## intermetallic AuGaSn₂ in R3m, No. 160
r²SCAN results
ρ × λ (worst axis): 10.9 ×10⁻¹⁶ Ω m²

## intermetallic La₃Pd₄ in Cmcm, No. 63
r²SCAN results
ρ × λ (worst axis): 27.5 ×10⁻¹⁶ Ω m²

## V2PdN in R3m
r²SCAN results
ρ × λ (worst axis): 18.0 ×10⁻¹⁶ Ω m²

## intermetallic Pt₂CuGa₃ in R3̄c, No. 167
r²SCAN results
ρ × λ (worst axis): 21.5 ×10⁻¹⁶ Ω m²

## Hf2Nb4C3S3 in C2/c
r²SCAN results
ρ × λ (worst axis): 47.2 ×10⁻¹⁶ Ω m²

## intermetallic La₂Zn₃Ga in Fmmm, No. 69
r²SCAN results
ρ × λ (worst axis): 26.8 ×10⁻¹⁶ Ω m²

## nickel gold tin antimonide Ni₂AuSn₂Sb₂ in R3̄m, No. 166
r²SCAN results
ρ × λ (worst axis): 16.1 ×10⁻¹⁶ Ω m²

## intermetallic HfZr₅Co₆ in Immm, No. 71
r²SCAN results
ρ × λ (worst axis): 13.5 ×10⁻¹⁶ Ω m²
transport spin polarization: 39 %

## intermetallic Mg₈Rh in I4/mmm, No. 139
r²SCAN results
ρ × λ (worst axis): 16.1 ×10⁻¹⁶ Ω m²

## intermetallic ScMoAl in Amm2, No. 38
r²SCAN results
ρ × λ (worst axis): 41.2 ×10⁻¹⁶ Ω m²

## parkerite-type Rh₃Bi₂Se₂
r²SCAN results
ρ × λ (worst axis): 53.1 ×10⁻¹⁶ Ω m²

## intermetallic Sr₂PdZn₃ in Pmm2, No. 25
r²SCAN results
ρ × λ (worst axis): 18.3 ×10⁻¹⁶ Ω m²

## magnesium platinum antimonide MgPt₆Sb in P4/mmm, No. 123
r²SCAN results
ρ × λ (worst axis): 17.9 ×10⁻¹⁶ Ω m²

## Sr3Ni2 in Cmmm
r²SCAN results
ρ × λ (worst axis): 45.8 ×10⁻¹⁶ Ω m²
transport spin polarization: -15 %

## intermetallic SrZn₂Al₆ in P4/mmm, No. 123
r²SCAN results
ρ × λ (worst axis): 22.4 ×10⁻¹⁶ Ω m²

## scandium chromium silicide Sc₂Cr₄Si₅ in Ibam, No. 72
r²SCAN results
ρ × λ (worst axis): 66.1 ×10⁻¹⁶ Ω m²

## intermetallic CaLaRh in P3m1, No. 156
r2SCAN+rVV10 results
ρ × λ (worst axis): 65.9 ×10⁻¹⁶ Ω m²

## Y₄IrSe₂S in Imma, No. 74
r²SCAN results
ρ × λ (worst axis): 24.8 ×10⁻¹⁶ Ω m²

## intermetallic Ti₂FeCo₃ in R3̄m, No. 166
r²SCAN results
ρ × λ (worst axis): 12.8 ×10⁻¹⁶ Ω m²
transport spin polarization: 49 %

## tantalum copper silicide TaCuSi in Pnma, No. 62
r²SCAN results
ρ × λ (worst axis): 64.3 ×10⁻¹⁶ Ω m²

## niobium palladium selenide Nb₂PdSe₆ in C2/m, No. 12
r2SCAN+rVV10 results
ρ × λ (worst axis): 804 ×10⁻¹⁶ Ω m²

## intermetallic Sc₃Co₂ in P3̄m1, No. 164
r²SCAN results
ρ × λ (worst axis): 23.1 ×10⁻¹⁶ Ω m²

## intermetallic Y₂Pd₄Ga₃Sn in P4̄m2, No. 115
r²SCAN results
ρ × λ (worst axis): 26.5 ×10⁻¹⁶ Ω m²

## tantalum chromium boride TaCrB₂ in Amm2, No. 38
r²SCAN results
ρ × λ (worst axis): 11.8 ×10⁻¹⁶ Ω m²